Simulation summary

Task: estimate the DFT-r2SCAN result for MgZnHgO3 (space group #10) (+2% uniaxial deformation along [001], cell otherwise fixed) (remark: doubtful: two programs disagree under PBEsol).
Answer: shortest distance from Hg to its first shell of neighbours 2.002 Å and longest distance from Hg to its first shell of neighbours 2.002 Å